Computed values

YRuGe3 (I4mm) | DFT-PBEsol | energy of formation -0.57 eV/atom